First-principles data

According to DD-RSH-CAM, the K_Ca defect in K₂Ca₆Si₄O₁₅ in P2/c, No. 13 (reduced coordinates (0, 0.7, 0.25), position 2e) (remark: further charges may be stable) has a (0/-1) CTL above the VBM of 2.30 eV and a (0/-1) CTL below the CBM of 6.46 eV.

According to hybrid DFT (HSE06), the O_F defect in Na₅Hf₂F₁₃ in C2/m, No. 12 (crystallographic site 2d, (x, y, z) = (0, 0.5, 0.5)) has a (+1/0) CTL above the VBM of 1.72 eV, a (+1/0) CTL below the CBM of 7.30 eV, a (0/-1) CTL above the VBM of 3.91 eV and a (0/-1) CTL below the CBM of 5.11 eV.

According to DFT (r2SCAN), the BaSr₂O₃ (001) surface in Immm, No. 71 (a half layer of BaO termination above Sr) has an out-of-plane displacement of outer barium atoms (positive away from the slab centre) of -0.11 angstrom and an out-of-plane displacement of outer oxygen atoms (positive away from the slab centre) of -0.34 angstrom.

According to r2SCAN+rVV10, the As_Ge + Ge_As antisite pair in GeAs₄Se₈ in F4̄3m, No. 216 (charge: 0) has a defect formation energy E_form of a closely spaced antisite pair of 0.86 eV.

At the DFT (r2SCAN) level, the (001) surface of Co2Pt3 in I4/mmm (ending in Pt over Co) shows a surface energy of 1.64 J/m².

According to hybrid DFT (HSE06), the (10-1) surface of Sn2Se3S in P-1 (ending in Se (out of Sn2Se3) over S, Sn2Se2 (out of Sn2Se3) and Sn2Se3, from the bulk band edges) has a CBM depth below vacuum of 5.82 eV.

At the DFT (r2SCAN) level, the ZrCuGa (0001) surface in P6₃/mmc, No. 194 (a half layer of Zr termination above CuGa) shows a scalar surface stress ½ Tr f (positive if tensile) of -0.5 N/m.

At the PBE0 level, Hf on Al's site next to Ti on Al's site in wurtzite AlN in P63mc (remark: at or just beyond a band edge in HSE06) shows a (-1/-2) CTL above the VBM of 6.07 eV and a (-1/-2) CTL below the CBM of 0.25 eV.

According to DFT (r2SCAN), the Li₃SrMnN₃ (101̄1) surface in R3̄, No. 148 (Li termination above N) has an ESS − EV (filled surface states) of 0.24 eV, an unoccupied surface-state position below the conduction band edge of 0.71 eV and a scalar surface stress ½ Tr f (positive if tensile) of 1.1 N/m.

According to hybrid DFT (HSE06), the LuV₂O₆ (001) surface in P1̄, No. 2 (O termination above O and V, from the bulk band edges) has an E_vac − E_VBM of 7.28 eV.

According to DFT (r2SCAN), the CePtZn (001) surface in Pnma, No. 62 (Ce termination above Pt) has a surface energy of 1.29 J/m².

According to DFT (r2SCAN), the Nb₉Ni₄Ge (101) surface in I4/mcm, No. 140 (a half layer of Nb termination above Ni, Nb, Nb, NbGe, Nb, Nb, Ni, 2 Nb, 2 Ni, 2 Nb, Ni, Nb, Nb, NbGe, Nb, Nb, Ni, 2 Nb and 2 Ni) has an E_vac − EF of 3.92 eV.

Measurements on ZnSnAs2 (I-42d) find a formation enthalpy of -58.6 kJ/mol. At the r2SCAN+rVV10 level, chalcopyrite ZnSnAs₂ in I4̄2d, No. 122 shows a heat of formation of -0.25 eV per atom.

At the r2SCAN+rVV10 level, K₈At₅Br₃ in R3̄m, No. 166 shows a heat of formation of -1.66 eV per atom.

At the DFT (r2SCAN) level, the Y₂Ni₂In (001) surface in Cmmm, No. 65 (a half layer of Y termination above Ni₂In) shows an out-of-plane displacement of outer yttrium atoms (positive away from the slab centre) of -0.22 angstrom.

According to DFT (r2SCAN), the (111) surface of cubic Zr2C in Fd-3m (ending in half a plane of C over 4 Zr) has a surface energy of 2.26 J/m².

At the DFT (r2SCAN) level, the Ir₃Si (001) surface in I4/mcm, No. 140 (2 Ir termination above IrSi and, on the other side, IrSi termination above 2 Ir) shows a γ_avg of 2.79 J/m² and an isotropic part of the mean tensile surface stress of 3.6 N/m.

According to r2SCAN+rVV10, the (010) surface of Sr2SnS4 in Ama2 (ending in half a plane of Sr over S) has an ESS − EV (filled surface states) of 0.12 eV and a scalar surface stress ½ Tr f (positive if tensile) of -0.1 N/m.

According to DFT (r2SCAN), Ag2Cu(NO3)4 in P-1 has a distance to the convex hull of 0.0 meV/atom, a cohesive energy Ec of 3.65 eV per atom and a density ρ of 3.67 g/cm^3.

According to hybrid DFT (HSE06), the Cl_O defect in anti-CdCl2-type Cs₂O has a (+1/0) CTL above the VBM of 2.21 eV and a (+1/0) CTL below the CBM of 0.05 eV.

According to r2SCAN with HSE06 band edges, the Nd_Ba defect in Ba₂BN₂F in Pnma, No. 62 (4c site at fractional coordinates (0.03, 0.25, 0.17), growth optimized for forming this defect) has a ΔHf (EF = E_VBM + Eg/2) of -0.42 eV.

At the hybrid DFT (HSE06) level, the (Y_Ti–Al_Ti) defect complex in anatase TiO₂ in I4₁/amd, No. 141 (remark: the host may rearrange around Al_Ti–Y_Ti(+1); a lower state of Al_Ti–Y_Ti(+1) may be missing) shows a (+1/0) CTL above the VBM of 0.84 eV and a (+1/0) CTL below the CBM of 2.81 eV.

At the DFT (r2SCAN) level, the Ag₃AsO₄ (100) surface in P4̄3n, No. 218 (a half layer of Ag termination above 2 O) shows a scalar surface stress ½ Tr f (positive if tensile) of 1.4 N/m.

At the DFT (r2SCAN) level, the (Zr_Y–Si_Y) defect complex in bixbyite Y₂O₃ shows a (+3/+2) CTL above the VBM of -0.15 eV, a (+2/0) CTL above the VBM of 3.61 eV, a (0/-1) CTL above the VBM of 4.30 eV and a (-1/-2) CTL above the VBM of 4.72 eV.